First-principles data

## PbSe2 in Pa-3, Pb vacancy, in the growth that favours it most
r2SCAN+rVV10 with HSE06 band edges results
remark: further charges may be stable; From another starting structure this defect rearranged the whole cell, so a lower form exists, its energies are upper limits, and its levels may be wrong; Its formation energy is below zero at every Fermi level, so either the crystal takes up this defect in bulk, or a competing phase that would limit it isn't listed
midgap formation energy: -1.40 eV

## BaB2Se6 in Cmce, B vacancy, in the growth that favours it most
r2SCAN with HSE06 band edges results
remark: further charges may be stable
midgap formation energy: 1.04 eV

## triclinic C15H10Cl2O in P-1, #2, H vacancy, Wyckoff 2i, x = 0.39, y = 0.85, z = 0.26, at equilibrium with the decomposition phases
r2SCAN+rVV10 with HSE06 band edges results
remark: further charges may be stable
midgap formation energy: 2.37 eV

## MgZrN2 in R-3m, Al on Zr's site, in the growth that favours it most
r2SCAN with HSE06 band edges results
midgap formation energy: 1.88 eV